DFT results

Task: estimate the r2SCAN result for a neutral vacancy on the Rh sublattice (5-fold site) in LaP2Rh2 (I4/mmm) (30-site supercell, all Δμ = 0 relative to the elemental phases).
Answer: defect formation enthalpy ΔH_f 2.29 eV

Task: estimate the HSE06 result for a neutral vacancy on the Al sublattice (next to 1 Al and 11 Ga) in Al3Ga8 (C2/m) (in the gallium-rich limit, using a cell of 44 atoms) (remark: doubtful: it includes the strain energy of another functional's geometry).
Answer: defect formation enthalpy ΔH_f 0.09 eV